1. glassy SiLaOxNy (Si:La = 67:33, O:N = 45:55): r²SCAN+rVV10 (remark: a learned potential made the glass; this method failed its lab check; its conductivities tend to be low) AF thermal conductivity at 300 K 0.737 W/mK, thermal diffusivity α at 300 K 0.371 mm²/s
2. glassy SiYOxNy (Si:Y = 71:29, O:N = 61:39): r²SCAN+rVV10 (remark: a learned potential made the glass; this method failed its lab check; its conductivities tend to be low) AF thermal conductivity at 300 K 0.829 W/mK, thermal diffusivity α at 300 K 0.404 mm²/s